Simulation summary

Crystal, Space group, System, Method, Remark, Result
Al2O3-on-GaN heterostructure with (0001) substrate orientation, -, added O atom (bonded to 4 Ga at 1.98 to 2.11 Å; 1.5 Å into the GaN from the interface at the Ga face (0001) of GaN) at an N vacancy with added O (charge +1; 1.5 Å into the GaN from the interface at the Ga face (0001) of GaN) in a stack, PBEsol ΔSCF on HSE06 geometries, atoms' shifts narrowly missed their lab check; one small model of the interface; the glass has partly ordered; includes this model's interface dipole, "O 1s binding energy shift relative to the average inside the defect-free amorphous Al2O3 0.87 eV; initial-state O 1s CLS vs. the mean line of the defect-free a-Al2O3 interior 2.31 eV; ΔBE(O 1s), final-state component, w.r.t. avg. BE inside defect-free a-Al2O3 -1.44 eV"
4H-silicon carbide, P63mc, "S_C–Ti_Si complex, 4H polytype, charge 0, spin 1, on the quasi-cubic site of C and the quasi-cubic site of Si, about C3v symmetry, nucleus: C with 3 Si at 1.81 to 1.83 Å and 1 Ti at 2.06 Å, 2.06 Å from the atom with the most spin, mean of 3 alike", DD-PBE0 on HSE06 geometries, -, A_iso(¹³C) -6.36 MHz; axial component b of the carbon-13 hyperfine tensor (A∥ = a + 2b) 1.38 MHz; spin-up minus spin-down electron count in the atom's Voronoi cell 0.038 electrons
α-cristobalite SiO2(101) slab with 4.9 single Si–OH groups per square nanometer of surface, -, "reaction O-H* + Al(iBu)3 → O-Al(iBu)2* + isobutane (first ligand exchange), 1.63 nm² supercell", transition-state theory on HSE06-D3(BJ)//r2SCAN+rVV10, r2SCAN+rVV10 missed its lab check on barriers, "base-10 log of the elementary-step rate constant, in s⁻¹, from the adsorbed initial state at 100 °C 7.0; base-10 log of the elementary-step rate constant, in s⁻¹, from the adsorbed initial state at 200 °C 8.2; base-10 log of the elementary-step rate constant, in s⁻¹, from the adsorbed initial state at 300 °C 9.1; base-10 log of the elementary-step rate constant, in s⁻¹, from the adsorbed initial state at 400 °C 9.6"
RuAl (CsCl structure) Σ3 (111)[1-10] STGB containing W substituted for Al, -, solute coverage of 1.62 nm⁻², LAK + Landauer transport, the same calculation in r2SCAN missed its lab check on pure metals' clean boundaries; the solute hardly binds there; the solute's site lies off the boundary plane; may not be converged, ΔγGB (specific resistance change from the clean GB) -0.070 fΩ m²; specific resistance 1.46 fΩ m²; mean electron reflectance 66.9 %; Landauer conductance per unit area 0.4589 ×10¹⁵ S/m²
"Te-doped InGaZnO4 (R3m, 11.1% of In sites substituted, 1.4×10²¹ cm⁻³)", -, "Ga and Zn on separate crystal planes, periodically arranged neutral dopants, cell fixed to the undoped r2SCAN one, site point group m, spin-orbit interaction omitted", LAK on r2SCAN geometries, "not checked against measurements; another form is close in energy, and other methods may prefer it", penetration of the Fermi level into the conduction band of the impurity-free host with as many electrons in a uniform positive background 1.312 eV
single Cl atom inserted into amorphous Ru70Ta30, -, "in one cell, at the highest saddle of the easiest endless path, with nearby atoms Ru 2.22, Ta 2.30, Ta 2.42, Ru 2.44, Ru 2.61, Ta 2.77, Ta 2.79 Å away, without zero-point energy", RPBE on rescaled r2SCAN geometries, "not checked against measurements; a most stable site has a host atom moved to another place, and a lower one may have been missed; for H in metallic glasses such barriers are mostly above the measured ones; a learned potential made the glass", "Ea,diff 1.59 eV"
initially clean Rh(100) after adsorption of 7.0 Br atoms per nm², -, 1.15 nm² surface cell, r2SCAN+rVV10, from a provisional projection; its electronic state is in doubt; r2SCAN+rVV10's magnetism here may be an artefact, "pre-modification mean ICOHP of the Rh-Rh back bonds that survive, at surface Rh that becomes bonded to 2 added Br -1.33 eV; average back-bond ICOHP to Rh after surface modification (unbroken bonds, surface Rh with 2 added Br) -1.20 eV"
Mo2C, Pbcn, "dissolved Au, rich limits set by the pure elements or spontaneous vacancies, ignoring other compounds", PBEsol on r2SCAN geometries, not checked against measurements, "equilibrium interstitial diffusion activation energy Q in the Mo-rich limit, measured from its lowest-energy site 4.65 eV; equilibrium interstitial diffusion activation energy Q in the C-rich limit, measured from its lowest-energy site 4.95 eV"
the gas-phase insertion RuCl2(CO)3 + SiF2 → Ru(SiClF2)Cl(CO)3, -, -, ωB97X-D3(BJ), -, Hirshfeld charge of the ruthenium atom in the product 0.23 e; Hirshfeld charge of the silicon atom in the product 0.33 e
nickel monoaluminide (NiAl), Pm-3m, "interstitial hydrogen paired with off-centre substitutional oxygen on the nickel site, CsCl-type, 108 sites, 2.09 Å separation, no host atom shared as a neighbour, H surrounded by 1 Ni, O by 4 Al and 1 Ni", r2SCAN meta-GGA, -, O off-site displacement 1.23 Å
clean tantalum (110) surface, -, "ordered monolayer of the thiol C11H25NS (R-SH → RS* + ½ H2, R = 11-aminoundecyl), 3.72 molecules/nm², 2 per cell", rev-vdW-DF2, -, number of tail bonds in the gauche conformation 0 per cell; avg. no. of bonds to substrate 4 per molecule; average adsorbate–substrate bond length d(S–Ta) 2.59 Å
substitutional Cu on an In site with added H near the amorphous HfO2/amorphous In2O3 interface, -, 3.2 Å from interface 1 on the amorphous In2O3 side, HSE06 hybrid DFT, one site in one model; includes a wider rearrangement of the stack; its depth differs with its charge; not checked against measurements, "binding energy relative to interstitial H 4.9 Å into amorphous In2O3, bound positive, midgap Fermi level of amorphous In2O3 -0.05 eV; Eb (positive if bound) vs. interstitial H 4.9 Å into amorphous In2O3, EF at the conduction band minimum of amorphous In2O3 0.38 eV"
SiHCl3 adsorbed on silicon-terminated RhSi(011) with the MnP structure (lattice axes b < a < c) and a precoverage of 12.6 Si per nm², -, surface cell area 1.58 nm², r2SCAN+rVV10//rev-vdW-DF2, the same calculation in rev-vdW-DF2 missed its lab check on clean surfaces; the search may have missed a lower arrangement of the layer, adsorption energy ΔE_ads (exothermic negative) -0.45 eV
gaseous NiMe2(tmeda), -, name: dimethyl(tetramethylethylenediamine)nickel, ωB97X-D3(BJ), -, central atom–ligand distance d(Ni–C) 1.918 Å; central atom–ligand distance d(Ni–N) 2.087 Å; θ(C–Ni–C) 87 °; minimum bond angle θ(C–Ni–N) 94 °; largest angle subtended at Ni by C and N 178 °; θ(N–Ni–N) 85 °
wurtzite AlN, P63mc, "Ca on Al's site next to Zr on Al's site, charge -1, spin 1/2, about Cs symmetry, nucleus: Al with 4 N at 1.89 to 1.90 Å, 5.29 Å from the atom with the most spin", DD-PBE0 on HSE06 geometries, -, ²⁷Al nuclear quadrupole coupling constant (NQCC) 2.06 MHz; spin-up minus spin-down electron count in the atom's Voronoi cell 0.002 electrons
alpha-alumina, -, "C_Al–Vac_O complex, overall spin moment 0 μB when the defect charge is +3, 1 μB when it is +2, metastable arrangement when it is +3", HISS, one charge is never the lowest (negative U); such values missed their lab check, "vertical photoluminescence energy for electron capture at charge +3 3.03 eV; E_opt (vertical), electron photoionization to the conduction band from charge +2 8.09 eV; vertical PL energy, valence band hole captured by the defect at q = +2 1.36 eV; E_opt (vertical), hole photoionization to the valence band from charge +3 6.42 eV"
the gas-phase ligand exchange Ir(cod)Cp + AlH3 → IrH(cod) + AlH2Cp, -, "cod: 1,5-cyclooctadiene", PBE0-D3(BJ)//ωB97X-D3(BJ), not checked against measurements; one step's saddle wasn't found in DFT, enthalpy of the singlet transition state for step 1 of 2 relative to the separated reactants at 298 K 15.8 kJ/mol
gas-phase formation of Ta(SiCl3)I4 and SiCl3I from TaI5 and Si2Cl6 by silylation, -, -, transition-state theory with Eckart tunneling on PW6B95-D3(BJ)//ωB97X-D3(BJ), not checked against measurements, log10 k_HPL at 100 °C (k in cm³/molecule/s) -37.7; log10 k_HPL at 200 °C (k in cm³/molecule/s) -33.2; log10 k_HPL at 300 °C (k in cm³/molecule/s) -30.3; log10 k_HPL at 400 °C (k in cm³/molecule/s) -28.2
amorphous Ga-Zn oxide (Ga:Zn = 1:5), -, "Zn atom (bonded to 4 O; 2.30 Å from the defect) at interstitial H (charge +1; as a hydroxyl; nearest metals Zn at 2.3 Å, Zn at 2.3 Å, Zn at 2.5 Å, Zn at 2.6 Å and Zn at 2.6 Å)", LAK on r2SCAN geometries, such values missed their lab check; a learned potential made the glass, C_Q(⁶⁷Zn) 28.2 MHz
CH3CH2I* → C2H5* + I* on Mo(110) already carrying 2.9 × 10¹⁴ (CH3)3CN/cm², -, surface cell area 1.75 nm², RPBE//rev-vdW-DF2, the clean surface's cell may differ in width, "transition-state destabilization relative to the clean surface, both energies referenced to the gas (positive = less stable) 1.31 eV"
lone Pd adatom at a step of V(110) whose edge runs along a close-packed row, -, -, RPBE, the same calculation in r2SCAN+rVV10 missed its lab check on barriers, "step-descent barrier by hopping, from the upper step edge 1.045 eV"
β-Si3N4(0001) slab with 6.0 NH2 and 6.0 NH surface sites per nm², -, "reaction N-H* + Sn(tBu)(NMe2)3 → N-Sn(tBu)(NMe2)2* + HNMe2 (first ligand exchange), 1.50 nm² supercell", r2SCAN+rVV10, -, "post-reaction HOMO level of the slab relative to E_vac (any gaseous by-product removed) -4.22 eV; vacuum-referenced LUMO level of the slab after the step and desorption of any gaseous product -0.63 eV; Δμ⊥ per cell after the step vs. the surface before it (positive outward, any gas product removed) 0.01 e Å"
zinc-blende ZnSe, -, "point defect F_Se, charge state +1, off-center F, free-carrier scattering neglected, defect concentration 1×10²⁰ cm⁻³", HSE06 (partly with r2SCAN force constants) + T-matrix and Boltzmann transport, the same calculation in r2SCAN missed its lab check on dopants that give free carriers; the defect's scattering is probably a little low, average phonon-defect scattering rate at 0.5 THz 0.50 ns⁻¹; average phonon-defect scattering rate at 1 THz 18 ns⁻¹; average phonon-defect scattering rate at 1.5 THz 74 ns⁻¹; average phonon-defect scattering rate at 2 THz 65 ns⁻¹; average phonon-defect scattering rate at 3 THz 69 ns⁻¹
zinc-blende indium phosphide, -, "C_P–P_In complex, most stable configuration of each charge state", HSE06 hybrid DFT, -, "V_rel (q = -1, EF = VBM) -27.6 Å3; Ω_rel for q = -1 with EF at the conduction-band minimum -41.7 Å3; change in formation energy per unit tensile biaxial strain in the (001) plane for charge state -1 with the Fermi level at the valence band maximum 111 meV/%; minimum ∂E_form/∂ε over orientations, uniaxial tension along [110] with lateral relaxation, charge state -1, Fermi level at Ev 51 meV/%; max. dE_f/dε over orientations (uniaxial stress ∥ [110], tensile ε > 0, q = -1, EF = E_VBM) 58 meV/%"
rhombohedral bismuth telluride, -, point defect Mg_i, DD-RSH-CAM, a further charge may be stable; a lower state may be missing; this method missed its lab check, highest stable defect charge state 2 e; minimum stable charge state 0.00 e
β-ZrF4(100) plus one ZrF4 formula unit, -, "ligand transfer F* + AlCl3 → Cl* + AlFCl2, which hands Cl to the added Zr atom (originally bonded to 6 F), 1.54 nm² surface cell", r2SCAN+rVV10, not checked against measurements, "adsorption energy of the reactant in the initial state, negative when bound -1.99 eV; net reaction energy including product desorption, relative to the separated reactants 0.08 eV; reaction energy from the separated reactants to the adsorbed products, before desorption -1.38 eV; reaction energy of the product desorption step 1.46 eV"
alpha-gallium nitride, -, "Zn_Ga–Zn_Ga complex, charge -1, spin 1/2, about Cs symmetry, nucleus: Ga with 4 N at 1.92 to 1.95 Å, 1.92 Å from the atom with the most spin", HSE06 hybrid DFT, the isotropic part lacks core polarization, smallest-magnitude principal value of the ⁶⁹Ga hyperfine tensor -84.2 MHz; ⁶⁹Ga A-tensor eigenvalue of intermediate magnitude -85.1 MHz; principal value of A(⁶⁹Ga) with the greatest magnitude -89.3 MHz
"MFM capacitor at V = 0 (film: Pca21 HfO2 (001), both electrodes: TaC (111) with C termination)", -, "8 cation planes thick, rock-salt TaC strained to fit the film, single domain, polarization counted from cubic fluorite", PBEsol on r2SCAN+rVV10 geometries, the same calculation in r2SCAN+rVV10 missed its lab check; an electrode reconstructed; an interface reacted; includes any change in the interface's bonding, ΔΦB for electrons (P away from electrode − P toward electrode) -0.84 eV
hydrogen-passivated Si(100)-2×1 surface with one hydrogen atom on each dimer atom, -, "etch step (*Si)2(*SiH)SiBr + Br2(g) → (*Si)(*SiH)SiBr2 + *SiBr (Br2 breaking the Si-Si back bond), 1.18 nm² surface cell", r2SCAN+rVV10, -, "zero-point energy correction to the adsorption energy prior to reaction 0.01 eV; ΔZPE of reaction, from isolated reactants to product 0.02 eV"
amorphous InGaZnO_x (In/Ga/Zn molar ratio 3/2/1), -, "O atom (bonded to 3 In and 1 Zn; 3.35 Å from the defect) at an O vacancy (charge 0; the missing O was bonded to 1 In, 1 Ga and 2 Zn; nearest metals Ga at 1.7 Å, Zn at 2.0 Å, In at 2.4 Å, Zn at 2.5 Å and Ga at 3.2 Å)", r2SCAN meta-GGA, not checked against measurements; a learned potential made the glass; with the core hole its sign may differ, "initial-state O 1s core-level binding energy shift relative to the O average in the defect-free film -0.19 eV; O 1s binding energy shift without final-state effects, relative to the same atom in the absence of the defect 0.09 eV"
zinc oxide (ZnO), P63mc, "wurtzite, [0001] tension at a fixed hydrostatic pressure of 8 GPa, other stress components relaxed, stress and strain relative to the hydrostatic state", r2SCAN meta-GGA, -, transverse strain along [2-1-10] at 1% tensile strain -0.4 %; transverse strain along [2-1-10] at 2.5% tensile strain -0.9 %; transverse strain along [2-1-10] at 5% tensile strain -1.9 %; transverse strain along [2-1-10] at 7.5% tensile strain -2.8 %; transverse strain along [2-1-10] at 10% tensile strain -3.6 %; transverse strain along [2-1-10] at 12.5% tensile strain -4.3 %
titanium carbide (TiC), Fm-3m, "Sb diffusion via vacancies, on the C sublattice, in a pair with one C vacancy", r2SCAN meta-GGA, -, q_Bader(Sb) at the transition state -0.25 e; transition-state antimony magnetic moment 0 μ_B; defect relaxation volume in the saddle-point configuration 26.0 Å3; shortest Sb–C separation in the transition-state geometry 2.12 Å; shortest Sb–Ti separation in the transition-state geometry 2.44 Å